Simulation summary

Within r2SCAN+rVV10, Bi2Y6Sb3Te (space group C2/m) is found to have an unscreened Drude plasma energy of 3.05 eV, a minimum unscreened plasma energy over polarizations of 2.95 eV, a lowest plasmon energy of 0.75 eV, a transparency window width above the plasmon energy of 0.02 eV, an absorptance averaged over the solar spectrum in the opaque limit of 62 % and a visible light transmittance of a 10 nm film of 35 %. Within r2SCAN shifted to the HSE06 gap, VCaLi3N3 (space group R-3) is found to have a long-wavelength refractive index of 2.32, an ion-clamped dielectric constant of 5.36, a refractive index at a wavelength of 589 nm of 2.44, a birefringence in the long-wavelength limit of 0.077, a birefringence at a wavelength of 589 nm of 0.050 and an Abbe number of 15. Within r2SCAN shifted to the HSE06 gap, YLuSi2O7 (space group C2) is found to have a long-wavelength refractive index of 1.72, an ion-clamped dielectric constant of 2.96, a refractive index at a wavelength of 589 nm of 1.74, a birefringence in the long-wavelength limit of 0.050, a birefringence at a wavelength of 589 nm of 0.052 and an Abbe number of 66. Within DFT (r2SCAN), AuCa2Si3 (space group Fmmm) is found to have an E_f of -0.7 eV per atom.